Crystal & Symmetry & System & Functional & Result & experiment \\
\hline
VMo$_2$CrO$_6$ & R3 & at 4 GPa & HSE12s & average DOS within approximately ±0.2 eV of the Fermi level 0.324 states/eV per atom & - \\
ScZrGe & P4/nmm & - & LDA & average DOS within approximately ±0.2 eV of the Fermi level 0.805 states/eV per atom & - \\
Rh$_5$Al & P4/mmm & - & LAK & average DOS within approximately ±0.2 eV of the Fermi level 1.119 states/eV per atom & - \\
TaTiWMo & F$\bar{4}$3m & - & r2SCAN & average DOS within approximately ±0.2 eV of the Fermi level 1.176 states/eV per atom; average v$_F$ 5.269 10⁵ m/s; G$_{Hill}$ 54.42 GPa; aggregate Young's modulus Y (VRH) 150.7 GPa; C$_{11}$ 302.4 GPa; C$_{12}$ 175.9 GPa & - \\
W$_3$Mo$_3$Al$_2$ & P$\bar{4}$m2 & - & r2SCAN & average DOS within approximately ±0.2 eV of the Fermi level 0.815 states/eV per atom & - \\
ZnGdPtGe2 & I-4m2 & on the lattice of MgGdPtGe2 & r2SCAN & average DOS within approximately ±0.2 eV of the Fermi level 0.214 states/eV per atom; spin polarization around the Fermi energy -15.33 %; maximum site-projected spin moment 7.127 Bohr magnetons & - \\
Ta6Te3S & Amm2 & -3% uniaxial strain along [010], other dimensions held & HSE06+D3(BJ) & average DOS within approximately ±0.2 eV of the Fermi level 0.450 states/eV per atom; axial stress under uniaxial loading (tensile positive) -9.903 GPa & - \\
zirconium disilicide & Cmmm & - & LDA & average DOS within approximately ±0.2 eV of the Fermi level 0.331 states/eV per atom & - \\
AgNi$_5$ & Pmmm & on the lattice of AgCu5 & r2SCAN & average DOS within approximately ±0.2 eV of the Fermi level 1.182 states/eV per atom; spin polarization around the Fermi energy -74.85 %; maximum site-projected spin moment 0.799 Bohr magnetons & - \\
Mn$_2$GaSi & P4/mmm & on the lattice of Mn2AlSi & AM05 & average DOS within approximately ±0.2 eV of the Fermi level 0.945 states/eV per atom; average v$_F$ 2.804 10⁵ m/s; spin polarization around the Fermi energy -70.34 %; maximum site-projected spin moment 1.208 Bohr magnetons & - \\
Fe$_6$SnGe & P4/mmm & on the lattice of Fe6AlGe & LDA (VWN) & average DOS within approximately ±0.2 eV of the Fermi level 0.931 states/eV per atom; spin polarization around the Fermi energy -72.89 %; maximum site-projected spin moment 2.134 Bohr magnetons & - \\
WMoN & P4/nmm & - & r²SCAN+SOC & average DOS within approximately ±0.2 eV of the Fermi level 0.405 states/eV per atom & - \\
HgCd$_3$S$_2$Se$_2$ & R3m & - & HSE06 & average DOS within approximately ±0.2 eV of the Fermi level 0.089 states/eV per atom & - \\
metallic silver & - & +1.5% biaxial strain in the (111) plane & PBEsol & average DOS within approximately ±0.2 eV of the Fermi level 0.266 states/eV per atom; average v$_F$ 14.10 10⁵ m/s; direction-averaged Drude plasma frequency 9.128 eV; ab-plane unscreened plasma frequency 9.096 eV; c-axis Drude plasma frequency 9.190 eV; orientation-averaged ρλ product 8.456 10⁻¹⁶ Ω m² & unstrained Ag (Fm-3m): plasma energy = 9.1 eV (Drude, interband term separate), plasma energy = 9.1 eV (300 K, infrared Drude fit), plasma energy = 9.17 eV (Drude fit to measured dielectric function) \\
Ni$_4$AuSn$_3$ & P4/mmm & - & LDA & average DOS within approximately ±0.2 eV of the Fermi level 0.439 states/eV per atom & - \\
Si$_3$C & C2/m & - & MS1 & average DOS within approximately ±0.2 eV of the Fermi level 0.217 states/eV per atom & - \\
ZrNiZnAl & P$\bar{3}$m1 & on the lattice of ZrNiAuAl & LDA & average DOS within approximately ±0.2 eV of the Fermi level 0.539 states/eV per atom & - \\
YZnGa & P6$_3$mc & at 4 GPa & LDA & average DOS within approximately ±0.2 eV of the Fermi level 0.154 states/eV per atom & - \\
W$_5$NbRh$_2$ & P$\bar{4}$m2 & - & LDA & average DOS within approximately ±0.2 eV of the Fermi level 1.211 states/eV per atom & - \\
Ti$_3$TaSn$_2$ & P$\bar{3}$m1 & - & WC & average DOS within approximately ±0.2 eV of the Fermi level 0.752 states/eV per atom & - \\
Ta2Ga & I4/mmm & - & BLYP & average DOS within approximately ±0.2 eV of the Fermi level 0.822 states/eV per atom; average v$_F$ 3.135 10⁵ m/s & - \\
V$_2$IrC & R$\bar{3}$m & - & r2SCAN & average DOS within approximately ±0.2 eV of the Fermi level 0.692 states/eV per atom; average v$_F$ 3.626 10⁵ m/s; direction-averaged Drude plasma frequency 5.362 eV; ab-plane unscreened plasma frequency 6.218 eV; c-axis Drude plasma frequency 2.986 eV; orientation-averaged ρλ product 7.744 10⁻¹⁶ Ω m² & - \\
V2WMo & Fm-3m & on the lattice of Ta2WMo & PBEsol & average DOS within approximately ±0.2 eV of the Fermi level 1.024 states/eV per atom; average v$_F$ 4.737 10⁵ m/s & - \\
Hf₂SSeTe₂ & #44 & - & r2SCAN & average DOS within approximately ±0.2 eV of the Fermi level 0.141 states/eV per atom & - \\